Simulation summary

La4Hf3O12 [P-1] | r2SCAN meta-GGA | elastic constant (C11) 259 GPa | elastic constant (C12) 124 GPa | elastic constant (C13) 115 GPa | elastic constant (C22) 224 GPa | elastic constant (C23) 114 GPa | elastic constant (C33) 229 GPa
Na5AgGe2S7 [C2/c] | r2SCAN meta-GGA | elastic constant (C46) -2.3 GPa
ScMgCuS₃ [P2₁/m, No. 11] | r2SCAN meta-GGA | elastic constant (C44) 17.5 GPa | elastic constant (C55) 39.1 GPa | elastic constant (C66) 9.4 GPa | elastic constant (C15) -5.4 GPa | elastic constant (C25) -0.2 GPa | elastic constant (C35) 4.0 GPa
In₂Ba₃Se₆ [C2/c, No. 15] | r2SCAN+rVV10 | elastic constant (C11) 72.9 GPa | elastic constant (C12) 17.2 GPa | elastic constant (C13) 14.5 GPa | elastic constant (C22) 61.3 GPa | elastic constant (C23) 23.8 GPa | elastic constant (C33) 43.3 GPa
Ga₂Zn₂ScSr [P3̄m1, No. 164] | r2SCAN meta-GGA | elastic constant (C11) 158 GPa | elastic constant (C12) 32.7 GPa | elastic constant (C13) 25.9 GPa | elastic constant (C33) 91.2 GPa | elastic constant (C44) 34.8 GPa | elastic constant (C14) 3.3 GPa
Pt₃CoFe₂ [Cmmm, No. 65] | r2SCAN meta-GGA | elastic constant (C44) 104 GPa | elastic constant (C55) 104 GPa | elastic constant (C66) 167 GPa
AlInZr₄N₂ [P6̄m2, No. 187] | r2SCAN meta-GGA | elastic constant (C11) 272 GPa | elastic constant (C12) 77.8 GPa | elastic constant (C13) 93.4 GPa | elastic constant (C33) 247 GPa | elastic constant (C44) 102 GPa
Rh₂Ni₃B₂ [C2/m, No. 12] | r2SCAN meta-GGA | elastic constant (C11) 336 GPa | elastic constant (C12) 231 GPa | elastic constant (C13) 199 GPa | elastic constant (C22) 327 GPa | elastic constant (C23) 223 GPa | elastic constant (C33) 308 GPa
CuNb₂ [Fmmm, No. 69] | r2SCAN meta-GGA | elastic constant (C44) 63.8 GPa | elastic constant (C55) 86.4 GPa | elastic constant (C66) 32.2 GPa
Sr₅Si₂N₆ [C2/c, No. 15] | r2SCAN meta-GGA | elastic constant (C11) 165 GPa | elastic constant (C12) 67.2 GPa | elastic constant (C13) 50.5 GPa | elastic constant (C22) 103 GPa | elastic constant (C23) 75.1 GPa | elastic constant (C33) 171 GPa
CrLi₄SbO₆ [C2, No. 5] | r2SCAN+U | elastic constant (C11) 268 GPa | elastic constant (C12) 71.7 GPa | elastic constant (C13) 32.3 GPa | elastic constant (C22) 268 GPa | elastic constant (C23) 31.1 GPa | elastic constant (C33) 203 GPa
CrTiO4(SO4) [P1] | r2SCAN meta-GGA | elastic constant (C45) 0.4 GPa | elastic constant (C46) 1.8 GPa | elastic constant (C56) -7.5 GPa